Computed values

| Compound | System | Theory | Remark | Result |
|---|---|---|---|---|
| amorphous SiO₂ with 4.1 OH/nm² | reaction C2H5O* + H2O → EtOH + OH* at a full inhibitor layer of ethanol (bound by EtOH + OH* → C2H5O* + H2O; 3.4 per nm²), slab cell with a surface area of 1.45 nm² | r2SCAN+rVV10 | one patch of a glass that a learned potential made; the slab has a lower form | dTS(H–O) of the bond formed in the reaction 1.12 Å; dTS(O–Si) of the bond formed in the reaction 1.84 Å; dTS(O–H) of the bond cleaved in the reaction 1.32 Å; dTS(O–Si) of the bond cleaved in the reaction 1.79 Å; minimum possible magnitude of the transition state's imaginary frequency 802 1/cm; zero-point energy difference between the transition state and the separated reactants 0.01 eV |
| amorphous HfO₂ with 6.7 OH/nm² | reaction O-H* + Hf(MeCp)2Me(OMe) → O-Hf(MeCp)2Me* + MeOH (Hf(MeCp)2Me(OMe) = methoxo(methyl)bis(methylcyclopentadienyl)hafnium), slab cell with a surface area of 1.19 nm² | r2SCAN+rVV10 | one patch of a glass that a learned potential made | dTS(H–O) of the bond formed in the reaction 1.02 Å; dTS(Hf–O) of the bond formed in the reaction 2.08 Å; dTS(O–H) of the bond cleaved in the reaction 1.53 Å; dTS(Hf–O) of the bond cleaved in the reaction 3.02 Å; minimum possible magnitude of the transition state's imaginary frequency 30 1/cm; zero-point energy difference between the transition state and the separated reactants 0.10 eV |
| amorphous Al2O3 with 7.2 OH per nm² | reaction OH* + BuNH2 → C4H10N* + H2O (BuNH2 = butylamine), 1.11 nm² cell | r2SCAN+rVV10 | one patch of a glass that a learned potential made; the slab has a lower form | dTS(H–O) of the bond formed in the reaction 1.13 Å; dTS(Al–N) of the bond formed in the reaction 1.92 Å; dTS(N–H) of the bond cleaved in the reaction 1.43 Å; dTS(Al–O) of the bond cleaved in the reaction 2.08 Å; minimum possible magnitude of the transition state's imaginary frequency 522 1/cm; zero-point energy difference between the transition state and the separated reactants -0.05 eV |
| amorphous Si3N4 with 4.3 NH2 and 4.3 NH per nm², carrying the product of N-H* + MoOF4 → N-MoOF3* + HF | reaction MoOF3* + H2 → MoHF3(OH)*, 1.16 nm² cell | r2SCAN+rVV10 | one patch of a glass that a learned potential made; the slab has a lower form | dTS(H–O) of the bond formed in the reaction 1.21 Å; dTS(Mo–H) of the bond formed in the reaction 1.90 Å; H-H distance at the transition state, for a bond that the reaction breaks 1.04 Å; minimum possible magnitude of the transition state's imaginary frequency 1454 1/cm |
| hydroxylated monoclinic ZrO₂(1̄11) facet bearing 4.5 bridging OH groups per square nanometer | reaction O-H* + butanal → O-(butanal·H)*, slab cell with a surface area of 1.33 nm² | r2SCAN+rVV10 | - | dTS(H–O) of the bond formed in the reaction 1.17 Å; dTS(C–O) of the bond formed in the reaction 1.45 Å; dTS(O–H) of the bond cleaved in the reaction 1.24 Å; minimum possible magnitude of the transition state's imaginary frequency 659 1/cm |